First-principles data

Within PBEsol, a freestanding sheet of cadmium(II) iodide is found to have an IP of 6.3 eV.
A freestanding sheet of antimony(III) sulfide was studied in PBEsol, where its IP equals 5.4 eV.
Within PBEsol, a freestanding sheet of SnGeBi4Te8 (biaxial in-plane strain ε = +2.4%) is found to have an IP of 5.1 eV.
Within PBE, a freestanding sheet of germanium monoselenide (uniaxial ε = +1.5% along the shortest lattice translation) is found to have an IP of 4.6 eV.